First-principles data

Calculations on the aqueous half-reaction [Cr(OH)(H2O)5]²⁺ + e⁻ ⇌ [Cr(OH)(H2O)4]⁺ + H2O with ωB97M-V/SMD//B3LYP-D4 with no outer waters and a literature proton hydration energy (remark: this method missed its lab check; the method's mean absolute error on like measurements is 0.49 V) yield an E°_red (vs. SHE) of -0.09 V.